compound	space group	theory	permittivity at 633 nm (ε1)	permittivity at 633 nm (ε2)
Ag<sub>3</sub>Mg<sub>2</sub>Y<sub>3</sub>	Immm, no. 71	r2SCAN	-8.1	14